Calculated properties

formula & space group & theory & directionally averaged high-frequency permittivity \\
\hline
Bi$_{3}$NbO$_{7}$ & C222$_{1}$ & DFT-r2SCAN & 6.34 \\
Al$_{14}$O$_{33}$Sr$_{12}$ & I$\bar{4}$ & DFT-r2SCAN & 2.70 \\